{"formula": "Y2Ga2Sb", "sg": "R-3m, no. 166", "xc": "DFT (r2SCAN)", "net magnetic moment [μB per atom]": 0.0}
{"formula": "Al2Te5", "sg": "C2/m, no. 12", "xc": "r2SCAN+rVV10", "volume [Å³ per atom]": 34}
{"formula": "GeS2", "sg": "P-3c1, no. 165", "xc": "hybrid DFT (HSE06)", "computed band gap [eV]": 1.5, "observed": "GeS2 (amorphous): optical gap = 3.07 eV"}
{"formula": "MgSc2Se4", "sg": "Cmcm, no. 63", "xc": "DFT (r2SCAN)", "bulk modulus [GPa]": 64}
{"formula": "Ba2ScZrO5F", "sg": "P4mm, no. 99", "xc": "hybrid DFT (HSE06)", "computed least direct gap [eV]": 4.77, "density [g/cm³]": 5.78, "energy above competing phases [meV/atom]": 39}
{"formula": "LiRhAl2", "sg": "Cmcm, no. 63", "xc": "RPA on RPBE's orbitals, for r2SCAN's lowest face", "surface energy by the RPA [J/m²]": 1.27}
{"formula": "orthorhombic-I TiO2", "xc": "DFT (r2SCAN)", "shear modulus [GPa]": 120, "Young's modulus [GPa]": 311, "observed": "TiO2 (phase not stated): shear modulus = 112 GPa (298 K, isotropic average from single-crystal elastic constants), Young's modulus = 283 GPa (298 K, isotropic average from single-crystal elastic constants)"}
{"formula": "Mo5As4(001) slab", "sg": "I4/m, no. 87", "case": "slab: large", "xc": "RPBE", "adsorption energy of N by RPBE [eV]": -2.29, "adsorption energy of O by RPBE [eV]": -1.70, "adsorption energy of N less that of O by RPBE [eV]": -0.59}
{"formula": "Ti2B2C", "sg": "R-3m", "xc": "DFT (r2SCAN)", "volume [Å³ per atom]": 9}
{"formula": "Tl3Hf4Zr2N4", "sg": "P6_3/mmc, no. 194", "case": "ISPIN = 1", "xc": "DFT (r2SCAN)", "volume [Å³ per atom]": 16}
{"formula": "Rb2LiY4CuTa8O28", "sg": "C2", "xc": "hybrid DFT (HSE06)", "formation energy [eV per atom]": -3.0}
{"formula": "HfRuTe4", "sg": "Pnma, no. 62", "xc": "r2SCAN+rVV10", "density [g/cm³]": 8.27, "energy above competing phases [meV/atom]": 163, "cohesive energy [eV/atom]": 4.41}
{"formula": "triclinic Mg2B2O5", "xc": "hybrid DFT (HSE06)", "computed band gap [eV]": 7.1}
{"formula": "NiGaSi", "sg": "R-3m", "xc": "DFT (r2SCAN)", "formation energy [eV per atom]": -0.4}
{"formula": "PbBi30TcSe40S8", "sg": "P1", "xc": "hybrid DFT (HSE06)", "computed band gap [eV]": 0.7}
{"formula": "BaLaSiO3N", "sg": "Pnma, no. 62", "xc": "hybrid DFT (HSE06)", "computed least direct gap [eV]": 4.20}
{"formula": "Sc5Zr5N4(10-13) slab", "sg": "P-3m1, no. 164", "xc": "DFT (r2SCAN)", "surface energy [J/m²]": 1.7}
{"formula": "Ru3BiSb5(010) slab", "sg": "Pc, no. 7", "xc": "RPBE", "adsorption energy of H by RPBE [eV]": 0.14}
{"formula": "AcSnGe(041) slab", "sg": "Cmcm, no. 63", "xc": "DFT (r2SCAN)", "work function [eV]": 3.7}
{"formula": "TlTaO4", "sg": "P2/c, no. 13", "xc": "hybrid DFT (HSE06)", "computed least direct gap [eV]": 4.01, "density [g/cm³]": 9.75, "energy above competing phases [meV/atom]": -21}
{"formula": "Cs2CaPt2", "sg": "Ibam, no. 72", "xc": "hybrid DFT (HSE06)", "computed least direct gap [eV]": 2.06, "computed band gap with spin-orbit coupling [eV]": 1.80}
{"formula": "Ag3Zn4(11-20) slab", "sg": "P6_3/m, no. 176", "xc": "DFT (r2SCAN)", "work function [eV]": 4.4}
{"formula": "Ge", "xc": "r2SCANh", "net magnetic moment [μB per atom]": 0.0}
{"formula": "Na2CuSbS4", "sg": "I-4, no. 82", "xc": "DFT (r2SCAN)", "volume [Å³ per atom]": 24}